trirutile magnesium antimonate by AMSET without the carriers' screening of phonons (r²SCAN's bands fitted to HSE06's, with spin-orbit coupling) => electron mobility at 900 K (AMSET) 17 cm2/V·s, AMSET power factor at 900 K and optimal electron doping 2.6 μW/(cm K²), thermoelectric power from AMSET for 10¹⁹ electrons/cm³ at 900 K -268 μV K⁻¹, zT_max (n-type, 900 K, assumed κ<sub>lat</sub>) 0.19, AMSET electron mobility along the second-best axis at 900 K 16 cm2/V·s, 1/τ<sub>POP</sub> (electrons, pure crystal, 900 K) 292.8 per ps
HgZnS<sub>2</sub> (R3m) by AMSET without the carriers' screening of phonons (r²SCAN's bands fitted to HSE06's, with spin-orbit coupling) => electron mobility at 900 K (AMSET) 54 cm2/V·s, AMSET power factor at 900 K and optimal electron doping 3.8 μW/(cm K²), thermoelectric power from AMSET for 10¹⁹ electrons/cm³ at 900 K -207 μV K⁻¹, zT_max (n-type, 900 K, assumed κ<sub>lat</sub>) 0.27, AMSET electron mobility along the second-best axis at 900 K 54 cm2/V·s, 1/τ<sub>POP</sub> (electrons, pure crystal, 900 K) 178.3 per ps
stannite AZTS by AMSET without the carriers' screening of phonons (r²SCAN's bands fitted to HSE06's, with spin-orbit coupling) => electron mobility at 900 K (AMSET) 65 cm2/V·s, AMSET power factor at 900 K and optimal electron doping 5.6 μW/(cm K²), thermoelectric power from AMSET for 10¹⁹ electrons/cm³ at 900 K -237 μV K⁻¹, zT_max (n-type, 900 K, assumed κ<sub>lat</sub>) 0.39, AMSET electron mobility along the second-best axis at 900 K 69 cm2/V·s, 1/τ<sub>POP</sub> (electrons, pure crystal, 900 K) 104.9 per ps
chalcopyrite magnesium silicon arsenide (I-42d) by AMSET without the carriers' screening of phonons (r²SCAN's bands fitted to HSE06's, with spin-orbit coupling) => electron mobility at 900 K (AMSET) 65 cm2/V·s, AMSET power factor at 900 K and optimal electron doping 31.8 μW/(cm K²), thermoelectric power from AMSET for 10¹⁹ electrons/cm³ at 900 K -342 μV K⁻¹, zT_max (n-type, 900 K, assumed κ<sub>lat</sub>) 0.93, AMSET electron mobility along the second-best axis at 900 K 65 cm2/V·s, 1/τ<sub>POP</sub> (electrons, pure crystal, 900 K) 65.3 per ps